Compound & Symmetry & System & Method & Remark & Result \\
\hline
a shorted capacitor of polar (Pca21) Hf0.5Zr0.5O2 (001) between HfN(110) electrodes & - & 8 cation planes thick, ordered alloy, rock-salt HfN strained to fit the film, abrupt single-domain model, polarization counted from cubic fluorite & PBEsol with a finer k-mesh on r²SCAN+rVV10 geometries & the same calculation in HSE06 missed its lab check; the electrode is strained by up to 5.1%; a band edge may be pinned at the Fermi level; electrons in the film probably pin an interface's barrier & Φ_n (P pointing away from the interface) 0.77 eV; n-type SBH (polarization into the interface) 0.19 eV; hole Schottky barrier height with polarization pointing away from the interface 3.23 eV; p-type Schottky barrier with polarisation pointing towards the interface 3.81 eV \\
a shorted capacitor of tetragonal (P4mm) KNbO3 (001) between Ir(001) electrodes & - & 16 cation planes thick, ending in NbO2 below and KO above, fcc Ir strained to fit the film, abrupt single-domain model, polarized toward the top interface, reached by spontaneous reversal from the opposite polarity & r²SCAN+rVV10 & not checked against measurements & out-of-plane strain ε_zz in the middle of the film (vs. bulk at the same in-plane lattice constants) -0.2 %; mean out-of-plane polar shift between the cation and anion sublattices in the bulk 0.14 Å \\
zinc-blende AlP & - & point defect F_i, charge -1, no free-carrier scattering, 1e20 defects/cm³ & HSE06 (partly with r²SCAN force constants) + T-matrix and Boltzmann transport & the same calculation in r2SCAN missed its lab check on dopants that give free carriers; the defect's scattering is probably a little low; rough, as an atom is too loosely held to be harmonic & lattice thermal conductivity reduction at room temperature 59 %; Δ(1/κ) at room temperature 14 m K/kW \\
4H-SiC (P63mc) with Se on 1.56% of the C sites (7.6×10²⁰ cm⁻³) & - & periodic array of neutral dopants, site beside 4 Si (hexagonal), at the undoped r2SCAN lattice, second-lowest competing form, moved to the site beside 4 Si (quasi-cubic), site symmetry m & DFT-r2SCAN & not checked against measurements & energy relative to the preferred form with site symmetry m 0.22 eV; mean bond distance between the selenium atom and its first neighbours 2.298 Å; minimum nearest-neighbor bond length d_min of Se 2.240 Å; maximum nearest-neighbor (NN) distance d_max of Se 2.468 Å; magnitude of the Se off-centring from the lattice site 0.12 Å \\
A-type La2O3 & - & F_O–Si_La complex, charge +2, at a 6-fold site of O, Cs symmetry & RPBE at r²SCAN's lattice & - & mean bond length d_Si–O from the defect Si to its 4 nearest O atoms (70-atom host supercell, 1×1×1 k-mesh) 1.672 Å; smallest bond length r(F–La) at the defect centre (70-site cell, one-point Brillouin-zone sampling) 2.565 Å \\
HfZrO4 & Pc & point defect Sc_Hf, polar orthorhombic phase, Hf and Zr in alternate (001) planes, charge 0, spin 1/2, about C1 symmetry, nucleus: O with 1 Hf at 2.02 Å, 1 Zr at 2.12 Å and 1 Sc at 2.16 Å, 2.69 Å from the atom with the most spin & r²SCAN on HSE06 geometries & a lower, rearranged state exists; the sign means little, as η is near 1 & C_Q(¹⁷O) -0.66 MHz \\
tetragonal (P42/nmc) ZrO2 with V on 3.12% of the cation sites and N on 1.56% of the anion sites & - & stress-free, one quasi-random Zr31VO63N cell & HSE06 on r²SCAN+rVV10 geometries & the same calculation in r2SCAN+rVV10 missed its lab check & energy referenced to the polar Pca21 structure 21.4 meV per formula unit \\
amorphous In-Ga-Zn-O (In:Ga:Zn = 2:1:2) & - & Zn atom (bonded to 4 O; 2.38 Å from the defect) at two interstitial H from a split H2 (charge 0; as one H on metal and a hydroxyl; the metals nearest to either H are In at 1.9 Å, Zn at 2.4 Å, Zn at 2.4 Å, Zn at 2.5 Å and Zn at 2.5 Å) & HSE06 on r²SCAN geometries & such values missed their lab check; a learned potential made the glass & ⁶⁷Zn quadrupolar coupling constant C_Q 30.7 MHz \\
adsorbate-free cubic-phase TaN(100) with structural distortion & - & Cl atom (bonded to Ti, and to Ta of the surface; one of 4 alike) of intact adsorbed TiCl4, coverage 0.65 per nm² & r²SCAN ΔSCF on r²SCAN+rVV10 geometries & not checked against measurements; the thin slab distorts; the surface is metastable, as it has a lower form; the slab is probably too thin, so it may be 0.4 eV off & Cl 2p3/2 binding energy shift relative to Cl bonded to Ti in gas-phase TiCl4 (work function of the adsorbate-free surface added) -3.31 eV; Cl 2p3/2 BE shift, initial-state part (adsorbate-free surface WF added, reference: Cl bonded to Ti in gas-phase TiCl4) -1.28 eV; electronic relaxation part of the work-function-corrected chlorine 2p3/2 XPS shift vs. Cl attached to Ti in TiCl4 vapour (Φ of the adsorbate-free surface added) -2.03 eV \\
a-InZnO (In:Zn = 1:1) & - & Zn atom (bonded to 4 O at 1.92 to 2.10 Å), defect-free, quenched sample 5 & LAK on r²SCAN geometries & such values missed their lab check; a learned potential made the glass & ⁶⁷Zn quadrupolar coupling constant C_Q 19.0 MHz \\
isolated slab with 6 metal-atom layers built from bulk antipolar Pbca HfO2 in the (001) orientation & - & indexed on a 10.0 × 5.2 × 5.0 Å cell, bare, doped with 2 Gd for Hf and 1 O vacancy per 52 Å² cell, dopants in the middle layers & r²SCAN on r²SCAN+rVV10 geometries & not checked against measurements; includes a rearrangement of a face & solution energy with chemical potentials set by bixbyite-type Gd2O3 and m-HfO2 0.408 eV per Gd; magnitude of the doping-induced change in the vacuum-level step 1.14 eV \\
HfN & Fm-3m & unsupported (111) film with a thickness of 1.17 nm, made, 9 atomic layers, both faces Hf-terminated, 300 K, current along [1-21] & RPBE on rescaled r²SCAN geometries & not checked against measurements; functionals differ widely on its moments & ballistic conductance per width G/W at -0.2 eV relative to the Fermi level 11.4 G₀/nm; ballistic conductance per width G/W at -0.1 eV relative to the Fermi level 10.5 G₀/nm; ballistic conductance per width G/W at +0.1 eV relative to the Fermi level 9.48 G₀/nm; ballistic conductance per width G/W at +0.2 eV relative to the Fermi level 10.5 G₀/nm \\
TiSi & Pnma & point defect Ge_Si & DFT-r2SCAN & not checked against measurements & Ge impurity formation energy, referenced to bulk Ge and bulk Si 0.40 eV \\
oxygen interstitial defect in a-In-Ga-O, In/Ga = 1/5 & - & at a site where it rests at charge 0 as a peroxide ion, with O bonded to Ga at 1.87 Å, Ga at 2.12 Å, and O bonded to Ga at 1.89 Å & HISS & a learned potential made the glass; not checked against measurements, and a related check on crystals missed; one site in one model; includes a lasting rearrangement of the glass & (0/2-) CTL below the CBM 2.00 eV; (0/2-) CTL above the VBM 2.27 eV \\
wet-chemical scission of the organosilicate low-k model compound Si(CH3)2(OH)–OSi(OH)3 at its Si–O bond by HF combined with H3PO4 in aqueous medium & - & 3 further explicit waters, etchant at 1 mol/L, its parts already together, associative path & ωB97M-V/SMD//B3LYP-D4 & this method missed its lab check & ΔE_elec of the product complex vs. separated reactants -68.3 kJ/mol \\
one N atom on free-standing monolayer h-BN with a four-atom hole (one N and its three neighbours) whose 6 rim atoms are replaced by O & - & - & HSE06-D3(BJ) on r²SCAN+rVV10 geometries & barely checked against measurements; a lower state that displaces an atom of the sheet isn't counted & E_b (most stable site, vs. free atom, positive when bound) 0.08 eV; energy relative to ½ N2, at its deepest site 4.79 eV; ΔE_trap at the deepest site (relative to a pristine-sheet adatom, negative if trapped) 0.12 eV \\